DFT results

1. gas-phase DEA channel Rh(PH3) + e⁻ → Rh⁻ + PH3: B2GP-PLYP-D3(BJ)//ωB97X-D3(BJ) (remark: not checked against measurements; an atom's spin-orbit lowering may be too small) thermochemical threshold energy at 0 K 1.04 eV
2. rutile titania [P4_2/mnm], point defect Al_{Ti}, charge 0, spin 1/2, about C1 symmetry, nucleus: O with 1 Al at 1.95 Å and 2 Ti at 2.16 to 2.17 Å, with the most spin: PBEsol on HSE06 geometries isotropic ¹⁷O hyperfine coupling a -22.0 MHz, axial ¹⁷O hyperfine coupling b (A∥ = a + 2b) -80.3 MHz, quadrupole coupling eQVzz/h of ¹⁷O -7.32 MHz, net spin on the atom (in its Voronoi cell) 0.554 electrons
3. gaseous Cu(iPrCp)2: ωB97M-V//PBE0-D3(BJ) ground-state spin multiplicity 2
4. H_O (one H on an O site) in amorphous In-Ga-Zn oxide with In:Ga:Zn = 2:1:1, site-averaged: DD-PBE0 (remark: a learned potential made the glass; not checked against measurements; some of its traps are shallow in r2SCAN, and may ionise in a larger cell) transition level below conduction band (+1/-1) -0.50 eV, transition level below conduction band (+1/-1, after any downhill hop at each charge) -0.61 eV